Simulation summary

TiFeRhAl in F-43m | r2SCAN with HSE06 band edges | p type limit above valence band 0.25 eV | n type limit below conduction band 0.86 eV
Nb2O2(Se2O5)(SeO3)2 in Pc | r2SCAN with HSE06 band edges | p type limit above valence band 1.46 eV | n type limit below conduction band 0.91 eV
scheelite-type HfGeO4 | r2SCAN with HSE06 band edges | p type limit above valence band 1.14 eV | n type limit below conduction band 1.31 eV
SrCa5S6 in C2/m | r2SCAN with HSE06 band edges | p type limit above valence band -0.39 eV | n type limit below conduction band -1.25 eV
X1-Y2SiO5 | r2SCAN with HSE06 band edges | p type limit above valence band 1.16 eV
Ba4Sn3O10 in I4/mmm | r2SCAN with HSE06 band edges | p type limit above valence band 0.89 eV | n type limit below conduction band -0.98 eV
MgS in R3m | r2SCAN with HSE06 band edges | p type limit above valence band 0.47 eV | n type limit below conduction band -0.55 eV
C22H8F8 in P-1 | r2SCAN+rVV10 with HSE06 band edges | p type limit above valence band -0.25 eV
YAl7N8 in Cm | r2SCAN with HSE06 band edges | p type limit above valence band 0.65 eV | n type limit below conduction band -0.17 eV
rutile SnO2 in P42/mnm | r2SCAN with HSE06 band edges | p type limit above valence band 0.58 eV | n type limit below conduction band -2.52 eV
Cu2In2SeS3 in C2 | r2SCAN with HSE06 band edges | p type limit above valence band -0.15 eV | n type limit below conduction band -0.23 eV
ZnBe3Te4 in P-43m | r2SCAN with HSE06 band edges | p type limit above valence band -0.77 eV | n type limit below conduction band 0.82 eV